compound, case, theory, remark, result
bare Si0.5Ge0.5(100) in the p(2×2) buckled-dimer reconstruction, "SiH3Cl adsorbed, 1.22 nm² supercell", r2SCAN+rVV10, one random arrangement of the alloy, "adsorption-induced change in cell dipole moment, positive with the positive end outward 0.33 e Å; ZPE correction to the adsorption energy 0.02 eV; ΔS_ads (harmonic, 250 °C, 1 bar) -133 J/(mol K)"
pristine (100) surface of TiN, "trimethoxy(phenyl)silane adsorbed, 1.16 nm² supercell", r2SCAN+rVV10, crowded by its periodic images, "adsorption-induced change in cell dipole moment, positive with the positive end outward 0.22 e Å; ΔWF upon adsorption -0.38 eV; ZPE correction to the adsorption energy 0.05 eV; ΔS_ads (harmonic, 250 °C, 1 bar) -283 J/(mol K)"
a-SiO2 (4.1 OH/nm²), "acetic acid adsorbed, 1.45 nm² supercell", r2SCAN+rVV10, one patch of a glass that a learned potential made; the slab has a lower form, "adsorption-induced change in cell dipole moment, positive with the positive end outward -0.17 e Å; ZPE correction to the adsorption energy 0.08 eV; ΔS_ads (harmonic, 250 °C, 1 bar) -182 J/(mol K)"
"AlN(0001) with every outermost Al atom capped, 75% by NH2 and 25% by NH3", "bis(tert-butylimido)bis(dimethylamido)molybdenum adsorbed, 1.00 nm² supercell", r2SCAN+rVV10, crowded by its periodic images; the polar slab has an unscreened field, "adsorption-induced change in cell dipole moment, positive with the positive end outward 0.08 e Å; ZPE correction to the adsorption energy 0.02 eV; ΔS_ads (harmonic, 250 °C, 1 bar) -210 J/(mol K)"
bare W(110), "(ethylcyclopentadienyl)(pyrrolyl)ruthenium adsorbed, 1.13 nm² cell", r2SCAN+rVV10, crowded by its periodic images; the adsorbed molecule has a nearly broken bond, "adsorption-induced change in cell dipole moment, positive with the positive end outward 0.92 e Å; ΔWF upon adsorption -1.48 eV; ZPE correction to the adsorption energy -0.14 eV; ΔS_ads (harmonic, 250 °C, 1 bar) -202 J/(mol K)"
"amorphous Ta2O5 with 4.7 OH per nm², carrying the product of Mo(CO)6 → Mo(CO)5* + CO", "H2 adsorbed, 1.27 nm² cell", r2SCAN+rVV10, one patch of a glass that a learned potential made; the slab has a lower form, "adsorption-induced change in cell dipole moment, positive with the positive end outward 0.08 e Å; ZPE correction to the adsorption energy 0.06 eV; ΔS_ads (harmonic, 250 °C, 1 bar) -70 J/(mol K)"
a-HfO2 (6.7 OH/nm²), "(cyclopentadienyl)tris(dimethylamido)hafnium adsorbed, 1.19 nm² supercell", r2SCAN+rVV10, includes a rearrangement of the surface; one patch of a glass that a learned potential made, "adsorption-induced change in cell dipole moment, positive with the positive end outward 0.25 e Å; ZPE correction to the adsorption energy 0.16 eV; ΔS_ads (harmonic, 250 °C, 1 bar) -300 J/(mol K)"
"(0001) surface of wurtzite CoO bearing 5.7 bridging OH groups per square nanometre, representing cobalt native oxide", "tricarbonyl(2,3-dimethylbutadiene)ruthenium adsorbed, 1.40 nm² supercell", r2SCAN+rVV10, -, "adsorption-induced change in cell dipole moment, positive with the positive end outward 0.07 e Å; ZPE correction to the adsorption energy 0.01 eV; ΔS_ads (harmonic, 250 °C, 1 bar) -189 J/(mol K)"
clean (111) facet of Cu, "trimethoxy(phenyl)silane adsorbed, 1.48 nm² supercell", r2SCAN+rVV10, -, "adsorption-induced change in cell dipole moment, positive with the positive end outward 1.21 e Å; ΔWF upon adsorption -1.48 eV; ZPE correction to the adsorption energy -0.05 eV; ΔS_ads (harmonic, 250 °C, 1 bar) -217 J/(mol K)"
"amorphous WO3 slab with a surface OH density of 4.1 per nm², modeling the native oxide on tungsten", "HfCl4 adsorbed, 1.46 nm² supercell", r2SCAN+rVV10, one patch of a glass that a learned potential made, "adsorption-induced change in cell dipole moment, positive with the positive end outward -0.94 e Å; ZPE correction to the adsorption energy 0.01 eV; ΔS_ads (harmonic, 250 °C, 1 bar) -180 J/(mol K)"
clean C54-TiSi2(001) surface, "H2 adsorbed, 1.57 nm² supercell", r2SCAN+rVV10, the slab has a lower form, "adsorption-induced change in cell dipole moment, positive with the positive end outward 0.06 e Å; ΔWF upon adsorption -0.08 eV; ZPE correction to the adsorption energy 0.12 eV; ΔS_ads (harmonic, 250 °C, 1 bar) -110 J/(mol K)"
amorphous TiO2 with 4.1 OH per nm², "tris(acetylacetonato)ruthenium adsorbed, 1.46 nm² cell", r2SCAN+rVV10, "a lower, reacted state exists; one patch of a glass that a learned potential made", "adsorption-induced change in cell dipole moment, positive with the positive end outward 0.65 e Å; ZPE correction to the adsorption energy 0.06 eV; ΔS_ads (harmonic, 250 °C, 1 bar) -242 J/(mol K)"
"CoSi2(111) (bare, Si-Co-Si termination)", "tetrakis(dimethylamido)hafnium adsorbed, 1.10 nm² supercell", r2SCAN+rVV10, -, "adsorption-induced change in cell dipole moment, positive with the positive end outward 1.18 e Å; ΔWF upon adsorption -2.01 eV; ZPE correction to the adsorption energy 0.26 eV; ΔS_ads (harmonic, 250 °C, 1 bar) -325 J/(mol K)"
clean (111) facet of Pt, "bis(cyclopentadienyl)dimethylhafnium adsorbed, 1.07 nm² supercell", r2SCAN+rVV10, "a lower, reacted state exists; its electronic state is in doubt", "adsorption-induced change in cell dipole moment, positive with the positive end outward 1.29 e Å; ΔWF upon adsorption -2.20 eV; ZPE correction to the adsorption energy 0.10 eV; ΔS_ads (harmonic, 250 °C, 1 bar) -227 J/(mol K)"
amorphous Al2O3 with 7.2 OH per nm², "methanethiol adsorbed, 1.11 nm² cell", r2SCAN+rVV10, one patch of a glass that a learned potential made; the slab has a lower form, "adsorption-induced change in cell dipole moment, positive with the positive end outward 0.30 e Å; ZPE correction to the adsorption energy 0.06 eV; ΔS_ads (harmonic, 250 °C, 1 bar) -160 J/(mol K)"
clean (0001) facet of Ru, "CF3C2H4SH adsorbed, 1.01 nm² supercell", r2SCAN+rVV10, -, "adsorption-induced change in cell dipole moment, positive with the positive end outward 0.34 e Å; ΔWF upon adsorption -0.61 eV; ZPE correction to the adsorption energy 0.03 eV; ΔS_ads (harmonic, 250 °C, 1 bar) -200 J/(mol K)"
"amorphous Si2N2O (1.7 NH2/nm², 3.4 OH/nm², 3.4 NH/nm²)", "(tert-butyl)phosphine adsorbed, 1.18 nm² supercell", r2SCAN+rVV10, one patch of a glass that a learned potential made; the slab has a lower form, "adsorption-induced change in cell dipole moment, positive with the positive end outward 0.19 e Å; ZPE correction to the adsorption energy 0.02 eV; ΔS_ads (harmonic, 250 °C, 1 bar) -152 J/(mol K)"
bare Co(0001), "acetylacetone (enol) adsorbed, 0.84 nm² cell", r2SCAN+rVV10, -, "adsorption-induced change in cell dipole moment, positive with the positive end outward 0.52 e Å; ΔWF upon adsorption -1.10 eV; ZPE correction to the adsorption energy -0.03 eV; ΔS_ads (harmonic, 250 °C, 1 bar) -207 J/(mol K)"
a-Si3N4 with an areal density of 4.3 per nm² for NH2 and 4.3 per nm² for NH, "pyrrole adsorbed, 1.16 nm² supercell", r2SCAN+rVV10, one patch of a glass that a learned potential made; the slab has a lower form, "adsorption-induced change in cell dipole moment, positive with the positive end outward -0.38 e Å; ZPE correction to the adsorption energy 0.04 eV; ΔS_ads (harmonic, 250 °C, 1 bar) -152 J/(mol K)"
"hydroxylated monoclinic ZrO2(-111), with 4.5 bridging OH per nm²", "H2O adsorbed on a full inhibitor layer of bis(dimethylamino)dimethylsilane (bound by SiMe2(NMe2)2 + H* → SiC4H12N* + C2H7N; 2.3 per nm²), 1.33 nm² cell", r2SCAN+rVV10, -, "adsorption-induced change in cell dipole moment, positive with the positive end outward 0.08 e Å; ZPE correction to the adsorption energy 0.11 eV; ΔS_ads (harmonic, 250 °C, 1 bar) -155 J/(mol K)"
clean (110) facet of Mo, "3-hexyne adsorbed, 1.12 nm² supercell", r2SCAN+rVV10, -, "adsorption-induced change in cell dipole moment, positive with the positive end outward 0.49 e Å; ΔWF upon adsorption -0.81 eV; ZPE correction to the adsorption energy -0.03 eV; ΔS_ads (harmonic, 250 °C, 1 bar) -205 J/(mol K)"
"bare Si(100), with buckled dimers (p(2×2))", "PH3 adsorbed, 1.18 nm² cell", r2SCAN+rVV10, -, "adsorption-induced change in cell dipole moment, positive with the positive end outward 0.50 e Å; ZPE correction to the adsorption energy 0.09 eV; ΔS_ads (harmonic, 250 °C, 1 bar) -139 J/(mol K)"